| compound | symmetry | system | theory | remark | result |
|---|---|---|---|---|---|
| Al5Ni2PtCo2 (101) surface | No. 123 | 8.3-Å-thick slab | r²SCAN | doubtful | surface energy γ 2.25 J m-2 |
| HfTa2Nb2 | R-3m | (11-20) surface, 11.7 Å film | PBEsol | - | work function Φ 4.62 eV |